Crystal	Case	Method	Remark	Result
polar Pca2₁ phase of Hf0.5Zr0.5O2 with 6.25 cat.% Y and 6.25 cat.% P	at zero stress, single quasirandom Hf14Zr14Y2P2O64 supercell without domain walls, tensor axes: 1 long axis, 3 along P (P = 0 in fluorite)	HSE06	not checked against measurements	elastic modulus C11 249 GPa; elastic modulus C22 301 GPa; elastic modulus C33 326 GPa; elastic modulus C23 118 GPa; elastic modulus C13 87 GPa; elastic modulus C12 85 GPa
polar Pca2₁ phase of Hf0.5Zr0.5O2 with 12.5 cat.% Sc and 6.25 cat.% W	at zero stress, single quasirandom Hf13Zr13Sc4W2O64 supercell without domain walls, tensor axes: 1 long axis, 3 along P (P = 0 in fluorite)	r²SCAN	not checked against measurements	elastic modulus C11 299 GPa; elastic modulus C22 369 GPa; elastic modulus C33 371 GPa; elastic modulus C23 116 GPa; elastic modulus C13 78 GPa; elastic modulus C12 108 GPa
magnesium-doped wurtzite ZnS (41.7% of cation sites)	fully relaxed, single Zn28Mg20S48 SQS, single domain	r2SCAN+rVV10	not checked against measurements	elastic modulus C11 110 GPa; elastic modulus C12 57 GPa; elastic modulus C13 47 GPa; elastic modulus C33 122 GPa; elastic modulus C44 23 GPa
polar Pca2₁ phase of ZrO2 with 3.12 cat.% Sr and 6.25 cat.% Nb	at zero stress, single quasirandom Zr29Nb2SrO64 supercell without domain walls, tensor axes: 1 long axis, 3 along P (P = 0 in fluorite)	r²SCAN	not checked against measurements	elastic modulus C11 323 GPa; elastic modulus C22 368 GPa; elastic modulus C33 360 GPa; elastic modulus C23 121 GPa; elastic modulus C13 93 GPa; elastic modulus C12 123 GPa